First-principles data

We ran ωB97M-V//ωB97X-D3(BJ) on the exit-channel complex of the gas-phase TaBr5 + SiCl3 → TaBr4 + SiBrCl3 abstraction (multiplicity = 2) (remark: not checked against measurements; strong spin-orbit coupling is left out) and found that its 298 K enthalpy referenced to the isolated reactants is -120.5 kJ mol⁻¹.
We ran PBE0-D3(BJ)//ωB97X-D3(BJ) on the product complex of the gas-phase protolysis Ir(acac)3 + HCl → Ir(acac)2Cl + Hacac (singlet; Hacac: acetylacetone (enol), acac: acetylacetonate) (remark: not checked against measurements) and found that its 298 K enthalpy referenced to the isolated reactants is -32.9 kJ mol⁻¹.
We ran ωB97M-V//ωB97X-D3(BJ) on the reactant complex of the gas-phase reaction HF + Si(OH)(OSiH3)3 → H2O + SiF(OSiH3)3 (singlet; second reactant: a molecular model of a lone silanol; surface modeled: silica) (remark: not checked against measurements) and found that its 298 K enthalpy referenced to the isolated reactants is -31.7 kJ mol⁻¹.
We ran r2SCAN-D4//ωB97X-D3(BJ) on an intermediate of the gas-phase ligand exchange Cu(hfac)(vtms) + AlH3 → CuH(vtms) + AlH2(hfac) (singlet, with both the old and the new bonds; hfac: hexafluoroacetylacetonate, vtms: vinyltrimethylsilane, SiC5H12) (remark: not checked against measurements) and found that its 298 K enthalpy referenced to the isolated reactants is -144.1 kJ mol⁻¹.
When the product complex of the gas-phase silylation WOF4 + Si2H6 → WO(SiH3)F3 + SiH3F (singlet) is calculated with PBE0-D3(BJ)//ωB97X-D3(BJ) (remark: not checked against measurements), the 298 K enthalpy referenced to the isolated reactants is -12.5 kJ mol⁻¹.
We ran ωB97M-V//ωB97X-D3(BJ) on the reactant complex of the gas-phase ligand exchange IrCp(CO)2 + AlCl3 → IrCl(CO)2 + AlCpCl2 (singlet spin state) (remark: not checked against measurements) and found that its 298 K enthalpy referenced to the isolated reactants is -132.2 kJ mol⁻¹.
We ran ωB97M-V//ωB97X-D3(BJ) on an intermediate of the gas-phase ligand exchange Mo(CH2CHCH2)Cp(CO)2 + AlCl3 → Mo(CH2CHCH2)Cl(CO)2 + AlCpCl2 (singlet, with both the old and the new bonds) (remark: not checked against measurements) and found that its 298 K enthalpy referenced to the isolated reactants is 3.2 kJ mol⁻¹.
When the reactant complex of the gas-phase reaction Hf(CH3)2Cp2 + Si(OH)(CH3)(OSiH3)2 → Hf(OSi(CH3)(OSiH3)2)(CH3)Cp2 + CH4 (singlet; second reactant: a molecular model of a silanol beside a methyl; surface modeled: a low-k organosilicate) is calculated with r2SCAN-D4//ωB97X-D3(BJ) (remark: not checked against measurements), the 298 K enthalpy referenced to the isolated reactants is -26.7 kJ mol⁻¹.
When the reactant complex of the gas-phase oxidative addition RhCp + CH4 → RhH(CH3)Cp (total spin 1) is calculated with PW6B95-D3(BJ)//ωB97X-D3(BJ) (remark: not checked against measurements), the 298 K enthalpy referenced to the isolated reactants is -37.7 kJ mol⁻¹.
When the reactant complex of the gas-phase oxidative addition Ru(CH3)Cp(CO) + NH3 → RuH(CH3)(NH2)Cp(CO) (singlet) is calculated with PBE0-D3(BJ)//ωB97X-D3(BJ) (remark: not checked against measurements), the 298 K enthalpy referenced to the isolated reactants is -114.5 kJ mol⁻¹.
When the product complex of the gas-phase silylation Al(CH3CH(CH3)O)(CH3)2 + Si2H6 → Al(SiH3)(CH3)2 + SiH3OCH(CH3)2 (singlet) is calculated with PW6B95-D3(BJ)//ωB97X-D3(BJ) (remark: not checked against measurements), the 298 K enthalpy referenced to the isolated reactants is -34.7 kJ mol⁻¹.
We ran PBE0-D3(BJ)//ωB97X-D3(BJ) on the reactant complex for the gas-phase reaction of Si(OCH3)3(CH2CH2CH3) with SiF(OH)(OSiH3)2 to give Si(OCH3)2(CH2CH2CH3)(OSiF(OSiH3)2) and CH3OH (singlet; second reactant: a molecular model of a silanol beside a fluoride; surface modeled: silica) (remark: not checked against measurements) and found that its 298 K enthalpy referenced to the isolated reactants is -51.5 kJ mol⁻¹.